Computed values

We ran HSE06 on r2SCAN geometries on a Ga atom (bonded to 4 O; 2.88 Å from the defect) at an O vacancy holding one H (charge +1; as H on metal; the missing O was bonded to 2 Ga and 1 Zn; nearest metals Ga at 1.8 Å, Ga at 2.2 Å, Zn at 2.4 Å, Ga at 2.9 Å and Ga at 3.1 Å) in amorphous ternary oxide containing gallium and zinc in a mole ratio of 5 to 1 (remark: such values missed their lab check; a learned potential made the glass) and found that its nuclear quadrupole coupling constant C_Q of ⁷¹Ga is 17.8 MHz. We ran r2SCAN meta-GGA on a Ga atom (bonded to 5 O; 3.58 Å from the defect) at an O vacancy holding two H (charge 0; as two H on metals; the missing O was bonded to 1 In, 1 Ga and 1 Zn; nearest metals Ga at 1.7 Å, Zn at 2.1 Å, In at 2.3 Å, Ga at 3.3 Å and Ga at 3.7 Å) in a-InGaZnO (In:Ga:Zn = 1:4:1) (remark: such values missed their lab check; a learned potential made the glass) and found that its nuclear quadrupole coupling constant C_Q of ⁷¹Ga is 14.9 MHz and its η (EFG) is 0.56. We ran r2SCAN meta-GGA on a Ga atom (bonded to 4 O; 3.53 Å from the defect) at an O vacancy with one H 2.3 Å away (charge -1; as H on metal; the missing O was bonded to 3 Ga; the metals nearest to the vacant site are Ga at 1.0 Å, Ga at 1.7 Å, Ga at 3.0 Å, Ga at 3.5 Å and Ga at 3.6 Å) in a-Ga2O3 (remark: such values missed their lab check; a learned potential made the glass; metals trap two of the electrons; includes a lasting rearrangement of the glass) and found that its nuclear quadrupole coupling constant C_Q of ⁷¹Ga is 11.5 MHz and its η (EFG) is 0.41.